Calculated properties

Compound, Symmetry, Case, Theory, "Electron potential-energy step across the fault, towards the cation face [eV]"
GaSb, F-43m, "coherent twin boundary on (111), a rotation twin", LDA on r2SCAN geometries, -0.010